Calculations on Rh5SiGe2 [Pmc21] with DFT-HSE06 yield a calculated band gap of 0.00 eV.
Calculations on the Zr6MoRh(100) surface [I4/mmm] (film 9.3 angstroms in thickness) with r²SCAN+D3(BJ)-ATM yield a calculated band gap of 0.00 eV.
With DFT-r2SCAN, we obtain for a (10-10) film of Pd6InBi2 (about 13 Å thick (on the ordered crystal's own axes), with Ag for the outermost Pd) a calculated band gap of 0.00 eV.
In experiments on TiO2 (TiO2(B)), the band gap is 3.0 eV (n-type). Calculations on the (010) surface of baddeleyite-type TiO2 [P21/c] (7.3 Å film) with DFT-HSE06 yield a calculated band gap of 3.40 eV.
With rVV10+SOC, we obtain for hexalithium uranate (Li6UO6) [R-3m] a calculated band gap of 1.86 eV.
With vdW-DF2, we obtain for a (110) film of CaYIr (about 7 Å thick) (remark: doubtful: the gap is so narrow that the bands may be crossed or inverted) a calculated band gap of 0.11 eV.
Calculations on the InGa4AsSb4(11-20) surface [R3m] (film 6.5 angstroms in thickness) with DFT-HSE06 yield a calculated band gap of 0.64 eV.
Calculations on the (001) surface of TaNi [P4/nmm] (17.3 Å film) with TM yield a calculated band gap of 0.00 eV.
Calculations on a film, in (100) orientation, of CrRh8 (approx. thickness: 8 Å, orientation: {110} (parent cubic basis)) with DFT-PBEsol yield a calculated band gap of 0.00 eV.
Calculations on SnSi4CGe4 [P1] with DFT-HSE06 yield a calculated band gap of 0.84 eV.
When Fe3Al (Fm-3m) is measured, the band gap is 0 eV (metallic, no gap). Calculations on L12 Fe3Al [Pm-3m] with r²SCAN+rVV10 yield a calculated band gap of 0.00 eV.
With DFT-HSE06, we obtain for the Hf2NiSi2(100) surface [P4/mbm] (film 12.3 angstroms in thickness) a calculated band gap of 0.00 eV.
With DFT-r2SCAN, we obtain for Cd4ZnSe3S2 [C2] a calculated band gap of 1.30 eV.
With HISS+SOC, we obtain for the BaLaAgS3(010) surface [P2_1/m] (film 6.4 angstroms in thickness) a calculated band gap of 2.58 eV.
Calculations on the MgV5Ru6(001) surface [Immm] (film 12.6 angstroms in thickness) with HSE12s yield a calculated band gap of 0.00 eV.
With DFT-HSE06, we obtain for FrSeO2F [P21/m] a calculated band gap of 5.37 eV.
Calculations on the Zr2TaC2N(11-20) surface [P3m1] (film 4.8 angstroms in thickness) with DFT-PBEsol yield a calculated band gap of 0.00 eV.
Calculations on the Co5GeSi4(110) surface [P4/m] (film 9.1 angstroms in thickness) with DFT-HSE06 yield a calculated band gap of 0.00 eV.
With HISS, we obtain for a (100) film of BaMgGa3 (about 14 Å thick, with In for the outermost Ga) a calculated band gap of 0.00 eV.
Calculations on the Ga2Si2O7(110) surface [C2/m] (film 4.8 angstroms in thickness) with DFT-HSE06 yield a calculated band gap of 4.91 eV.
Calculations on the (010) surface of Pt4Pd3 [Immm] (3.9 Å film) with r²SCAN+SOC yield a calculated band gap of 0.00 eV.
With DFT-HSE06, we obtain for the (11-20) surface of Nb2WMoC4 [P3m1] (4.4 Å film) a calculated band gap of 0.00 eV.
With v2-sregTM, we obtain for the V5Ni(010) surface [Cmmm] (film 6.0 angstroms in thickness) a calculated band gap of 0.00 eV.
Calculations on a film, in (110) orientation, of MgMnAu2 (slab thickness of about 9 Å) with DFT-HSE06 yield a calculated band gap of 0.00 eV.
Calculations on the MgHfAs2(10-10) surface [R-3m] (film 6.6 angstroms in thickness) with DFT-HSE06 yield a calculated band gap of 0.00 eV.
With DFT-r2SCAN, we obtain for the (001) surface of Na2ThAg2Se4 [C2/m] (6.9 Å film) a calculated band gap of 1.73 eV.
With DFT (LDA), we obtain for the (10-11) surface of Li2ZrF6 [P-31m] (9.5 Å film) a calculated band gap of 6.21 eV.
With DFT-HSE06, we obtain for the CsKCd2P2(11-20) surface [P-3m1] (film 6.6 angstroms in thickness) a calculated band gap of 1.28 eV.
Calculations on TaRh4Al5 [P4/mmm] with DFT-PBEsol yield a calculated band gap of 0.00 eV.
Calculations on the (100) surface of Hf2Ti4In3 [C2/m] (6.9 Å film) with DFT-PBEsol yield a calculated band gap of 0.00 eV.
With HSE03+SOC, we obtain for HfTeSe4 [C2/m] a calculated band gap of 0.76 eV.
Calculations on KTlO [C2/m] with HSEsol yield a calculated band gap of 1.78 eV.